Simulation summary

Y₄C₅ [Pbam], C-site Si (site 3 of 3), 1 out of 20 | r²SCAN | lattice constant a 6.527 Å | b-axis length 12.34 Å | lattice parameter c 3.718 Å | mean shortest interatomic distance from the doping site 1.768 Å | change in average atomic volume 3.396 %
(101̄1) Ag₂SrLi₂P₂ surface [R3̄m], slab thickness = 3.7 Å | GGA-PBEsol | EA 3.16 eV
TaWMo2P4 [P3m1], (11-20) surface, 6.4 Å film | GGA-PBEsol | mean density of states in a window of roughly ±0.2 eV centred on E_F 0.843 states/eV per atom
SnNi₄U [F4̄3m], Sn-site Zn, 1 out of 4 | GGA-PBEsol | mean density of states in a window of roughly ±0.4 eV centred on E_F 1.532 states/eV per atom | spin polarization ratio near the Fermi energy 35.37 % | net magnetic moment of the simulation cell (spin only) 2.413 μB | largest local magnetic moment (spin contribution) 0.704 μB
D022 Al₃V, Al-site Hg (site 2 of 2), 1 out of 27 | r2SCAN+SOC | ΔE_sub 1.22 eV
CaAl3Ge [P1], neutral Al-on-Ge antisite, 25-atom cell, from the pure elements | r²SCAN (remark: doubtful: it includes the strain energy of another functional's geometry) | E_form 0.27 eV
ordered In₀.₅Ga₀.₅S [P6₃mc], 2D sheet, 1L | rev-vdW-DF2 | energy of cleavage 0.26 J m⁻²
KFeSSe [P2] | GGA-PBEsol (remark: doubtful: it relaxed to a cell whose proportions differ from the given one's by over 8%) | calculated largest energy gap near the Fermi level 0.252 eV | calculated gap between the highest occupied and lowest unoccupied levels 0.252 eV
(100) Al₇Cu₂Ca₃ surface [C2/m], slab thickness = 13.5 Å | HSE | E_vac − E_F 3.55 eV
VMo6 [R-3m] | HSE12s | calculated electronic band gap 0.00 eV
IrCoNiAl3 [P3m1], Ru substituting for Ni, 1 in 6 | GGA-PBEsol (remark: doubtful) | net magnetic moment of the simulation cell (spin only) 2.579 μB
NaLaTi2O6 [R3], neutral Ti-on-La antisite, 40-atom cell, from the pure elements | rSCAN (remark: doubtful: it includes the strain energy of another functional's geometry) | E_form 3.37 eV
TiNbW2N4 [Amm2], neutral W vacancy (site 1 of 2), 24-atom cell, from the pure elements | WC (remark: doubtful: it includes the strain energy of another functional's geometry) | E_form 1.80 eV
ZnCu₂IrSc₄ [R3̄m] | r2SCAN+D3(BJ)-ATM | formation energy per atom -0.57 eV atom⁻¹
(010) BiY₂SbO₈ surface [Cmmm], slab thickness = 10.8 Å | HSE | calculated min. direct gap 1.940 eV
Al₂Pt₃ [P6₃/mmc] | PET-OMat-S (machine-learned potential) | formation energy per atom -0.86 eV atom⁻¹
GeSi₅ [Pmn2₁], Ge-site Ga, 1 out of 4 | r2SCAN+rVV10 | ΔE_sub 0.64 eV
(101̄0) Zr₆GeBi₂ surface [P6̄2m], slab thickness = 19.8 Å | DFT-LDA | mean density of states in a window of roughly ±0.2 eV centred on E_F 0.687 states/eV per atom
Sn₃Cu₄Au [Pmm2], Au-site Zn, 1 out of 4 | GGA-PBEsol | mean density of states in a window of roughly ±0.4 eV centred on E_F 0.384 states/eV per atom
Al₂BP₂As [I4̄m2] | GGA-PBEsol | mean atomic volume 17.9 A^3/atom
Cs₃SbTe₃ [R3m] | HSE | calculated electronic band gap 2.02 eV
Sc4CoCu3 [P4/mmm], (110) surface, 4.5 Å film | HISS (remark: doubtful: it includes the strain energy of another functional's geometry) | E_surf 1.47 J m⁻²
(101̄0) CrLiCs₂Br₆ surface [P3̄m1], slab thickness = 12.9 Å | CHGNet 0.3.0 (machine-learned potential) | E_surf 0.04 J m⁻²
InMg₇ [P6̄m2] | mBEEF (remark: doubtful: it includes the strain energy of another functional's geometry) | formation energy per atom -0.06 eV atom⁻¹
Sr₂RaS₃ [P3̄m1] | r²SCAN | mean atomic volume 30.3 A^3/atom
ordered Hf₃.₅Ti₀.₅Mo₃ [Pm] | GGA-PBEsol | mean density of states in a window of roughly ±0.4 eV centred on E_F 1.249 states/eV per atom | mixing enthalpy with respect to R3̄m Ti₄Mo₃ and R3̄m Hf₄Mo₃ 7.835 meV/atom
NbGeTe₄ [Cmc2₁] | rVV10 | mean atomic volume 29.3 A^3/atom
Rh4CuAl3 [R-3m], neutral Cu vacancy, 32-atom cell | OFR2 | mean density of states in a window of roughly ±0.4 eV centred on E_F 0.402 states/eV per atom
(100) Ni₂Pd surface [Immm], slab thickness = 6.5 Å | DFT-LDA | E_vac − E_F 4.95 eV
(112̄0) Zn₂BeMgTe₄ surface [P3m1], slab thickness = 4.2 Å | HISS | calculated electronic band gap 4.04 eV
AlKSe₂ [C2/c] | GGA-PBEsol | formation energy per atom -1.10 eV atom⁻¹
stannite SnHgCu₂Se₄ [I4̄2m] | AM05 (remark: doubtful: it includes the strain energy of another functional's geometry) | formation energy per atom -0.27 eV atom⁻¹